DFT results

Compound, Symmetry, System, Functional, Remark, Valence band maximum below the vacuum level [eV]
(110)-oriented BN surface, "F-43m, no. 216", thickness t = 8.9 Å, GGA-PBEsol, -, 6.70
PbSe, -, "(001) film, about 9 Å thick, with Mg for the outermost Pb", revPBE, -, 4.95
Sb3GaSe4Te2, -, two-dimensional crystal, HSE, doubtful, 5.47
MoSSe, "P-3m1, no. 164", "two-dimensional crystal, 1L", optB88-vdW, doubtful, 5.44